Simulation summary

At the DFT-LDA level, ZnSc2SiO6 (space group I4/m) shows a lowest Γ-point phonon frequency excluding acoustic modes (imaginary reported as negative) of -302.0 cm-1.
At the Tersoff (force field) level, Ge3Si (space group C2/m, #12) (+1.6% biaxial strain in (100), no Poisson relaxation) shows a lowest Γ-point phonon frequency excluding acoustic modes (imaginary reported as negative) of 161.5 cm-1.
According to PET-OMAD-S (machine-learned potential), Mg2Zn2SeTe3 (space group Fmm2) has a lowest Γ-point phonon frequency excluding acoustic modes (imaginary reported as negative) of 52.07 cm-1.
At the GGA-PBEsol level, InCl (space group Cmcm, #63) (uniaxial ε_[010] = +2.4%, ε⊥ = 0) shows a lowest Γ-point phonon frequency excluding acoustic modes (imaginary reported as negative) of 25.72 cm-1.
According to SevenNet-0 (machine-learned potential), rock-salt HfN (space group Fm-3m, #225) (uniaxial ε_[001] = -3%, ε⊥ = 0) has a lowest Γ-point phonon frequency excluding acoustic modes (imaginary reported as negative) of 344.2 cm-1.
At the SevenNet-l3i5 (machine-learned potential) level, Ba2ZrPbO6 (space group P4/mmm, #123) shows a lowest Γ-point phonon frequency excluding acoustic modes (imaginary reported as negative) of 64.40 cm-1.
At the PET-OMat-S (machine-learned potential) level, wurtzite ZnS (space group P63mc, #186) (applied [11-20]–[1-100] shear of +3.6%) shows a lowest Γ-point phonon frequency excluding acoustic modes (imaginary reported as negative) of 72.22 cm-1.
According to PET-OMat-S (machine-learned potential), a free-standing 2D crystal of Sb2S3 (biaxial in-plane strain ε = -1%) has a lowest Γ-point phonon frequency excluding acoustic modes (imaginary reported as negative) of 47.43 cm-1.
At the PBEsol+U level, Ti3AlN (space group Pm-3m, #221) shows a lowest Γ-point phonon frequency excluding acoustic modes (imaginary reported as negative) of 166.3 cm-1.
According to PET-OMat-S (machine-learned potential), a sheet of VSSe has a lowest Γ-point phonon frequency excluding acoustic modes (imaginary reported as negative) of 154.8 cm-1.
According to r²SCAN, beta-Zr2N2S has a lowest Γ-point phonon frequency excluding acoustic modes (imaginary reported as negative) of 70.45 cm-1, an average ε∞ of 8.586 and a n_avg (long-wavelength limit, mean over directions) of 2.930.
According to PET-OMat-S (machine-learned potential), BAlN2 (space group R3m, #160) has a lowest Γ-point phonon frequency excluding acoustic modes (imaginary reported as negative) of 308.9 cm-1.
According to GFN1-xTB (tight binding), InGaPAs (space group R3m, #160) has a lowest Γ-point phonon frequency excluding acoustic modes (imaginary reported as negative) of 34.84 cm-1.
According to PET-OMAD-S (machine-learned potential), YGa4N5 (space group Immm, #71) has a lowest Γ-point phonon frequency excluding acoustic modes (imaginary reported as negative) of -249.9 cm-1.
According to RPBE+D3, wurtzite CdSe (space group P63mc) has a lowest Γ-point phonon frequency excluding acoustic modes (imaginary reported as negative) of 25.90 cm-1.
According to MACE-MPA-0 (machine-learned potential), NiSc (space group Pm-3m) (+1.5% biaxial strain in the (001) plane) has a lowest Γ-point phonon frequency excluding acoustic modes (imaginary reported as negative) of 162.2 cm-1.
According to r²SCAN, ScTaO4 (space group P-4m2, #115) has a lowest Γ-point phonon frequency excluding acoustic modes (imaginary reported as negative) of -139.1 cm-1.
At the r²SCAN level, Ga3AsP2O12 (space group C2, #5) ((100) in-plane biaxial strain of +1.6%) shows a lowest Γ-point phonon frequency excluding acoustic modes (imaginary reported as negative) of 47.66 cm-1, an average ε∞ of 2.679 and a n_avg (long-wavelength limit, mean over directions) of 1.637.
According to revPBE, SnO2 (space group P42/nmc, #137) has a lowest Γ-point phonon frequency excluding acoustic modes (imaginary reported as negative) of 63.54 cm-1.
According to GGA-PBE, Pb3Ti2SnO9 (space group Cm, #8) has a lowest Γ-point phonon frequency excluding acoustic modes (imaginary reported as negative) of 39.70 cm-1.
At the GGA-PBE level, a free-standing 2D crystal of Bi2Te2S (uniaxial ε = +1.2% along the shortest lattice translation) shows a lowest Γ-point phonon frequency excluding acoustic modes (imaginary reported as negative) of 32.65 cm-1.
According to Vashishta (force field), α-quartz SiO2 (space group P3121) has a lowest Γ-point phonon frequency excluding acoustic modes (imaginary reported as negative) of 114.2 cm-1.
According to SevenNet-l3i5 (machine-learned potential), Y2GaAlO6 (space group P-6m2, #187) has a lowest Γ-point phonon frequency excluding acoustic modes (imaginary reported as negative) of 104.6 cm-1.
At the PET-OMat-S (machine-learned potential) level, Zr2VPd3Si3 (space group Amm2) shows a lowest Γ-point phonon frequency excluding acoustic modes (imaginary reported as negative) of 86.38 cm-1.
At the GGA-PBEsol level, NaCu3O2 (space group R-3m, #166) (P = 5 GPa) shows a lowest Γ-point phonon frequency excluding acoustic modes (imaginary reported as negative) of 60.42 cm-1 and an average ε∞ of 6.252.
According to PBEsol+D3(BJ), Mg3ZnO4 (space group Cmmm, #65) ((001) in-plane biaxial strain of -3%) has a lowest Γ-point phonon frequency excluding acoustic modes (imaginary reported as negative) of 191.0 cm-1.
According to GGA-PBEsol, SiGe (space group P63mc) (-3% biaxial strain in the (0001) plane) has a lowest Γ-point phonon frequency excluding acoustic modes (imaginary reported as negative) of 50.00 cm-1.
According to PET-OMat-S (machine-learned potential), BiCuSeO (space group P4/nmm, #129) has a lowest Γ-point phonon frequency excluding acoustic modes (imaginary reported as negative) of 44.84 cm-1.
At the EAM (force field) level, D022 TaAl3 (uniaxial ε_[001] = +2%, ε⊥ = 0) shows a lowest Γ-point phonon frequency excluding acoustic modes (imaginary reported as negative) of 104.2 cm-1.
According to PET-OMat-S (machine-learned potential), Li4WO4 (space group I4/m) has a lowest Γ-point phonon frequency excluding acoustic modes (imaginary reported as negative) of 188.0 cm-1.
At the DFT-LDA level, fluorite-type CoSi2 (space group Fm-3m, #225) (uniaxially strained by +1.5% along [110]) shows a lowest Γ-point phonon frequency excluding acoustic modes (imaginary reported as negative) of 332.2 cm-1.
According to PET-OMAD-S (machine-learned potential), K3Cl2Br (space group I4/mmm) has a lowest Γ-point phonon frequency excluding acoustic modes (imaginary reported as negative) of 38.82 cm-1.